Ag2SiAs2 in I-42d by PBEsol (remark: without LO-TO splitting) => highest phonon wavenumber at q = 0 (without LO–TO splitting) 412 cm^-1
Na2LaSbTe4 in P2/m by r2SCAN => average distance between Te and its 6 nearest neighbours 3.224 Å